With PBE+D3(BJ), we obtain for Al₂PCl₂Br [No. 10] a d_min(Cl–first shell) of 2.119 Å and a longest Cl bond length in the first coordination shell of 2.298 Å. Calculations on AlCl₃ [No. 12] with PBE+D3(BJ) yield a d_min(Cl–first shell) of 2.332 Å and a longest Cl bond length in the first coordination shell of 2.333 Å.